Calculated properties

tetragonal La2Ir4GeSi3 (space group P-4m2, tetragonal), neutral La vacancy defect (VLa), 30-atom supercell by DFT-HSE06 -> DOS near E_F (about ±0.4 eV) 0.414 states/eV per atom
PdAl (space group P213), Li substituting for Pd, 1 in 16 by DFT-HSE06 -> DOS near E_F (about ±0.4 eV) 0.193 states/eV per atom
ZrCl, neutral Zr vacancy in a sheet, 36-atom cell by DFT-PBEsol -> DOS near E_F (about ±0.4 eV) 0.469 states/eV per atom
tetragonal MoPd2 (space group I4/mmm, tetragonal) by DFT-PBEsol -> DOS near E_F (about ±0.4 eV) 0.733 states/eV per atom